Crystal & Space group & Method & Result \\
\hline
Ca$_{2}$Pd$_{3}$Al & R$\bar{3}$m & r²SCAN & plasma frequency 4.45 eV; rms Fermi velocity 5.94 ×10⁵ m/s; resistivity times mean free path 15.7 ×10⁻¹⁶ Ω m²; lowest plasma frequency 3.85 eV; highest plasma frequency 5.45 eV; resistivity times mean free path along best axis 11.2 ×10⁻¹⁶ Ω m² \\
ordered Cs$_{1.5}$Rb$_{0.5}$CdBr$_{4}$ & P$\bar{3}$m1 & r²SCAN+rVV10 shifted to the HSE06 gap & refractive index at 589 nm (across c) 1.70; refractive index at 589 nm (along c) 1.76 \\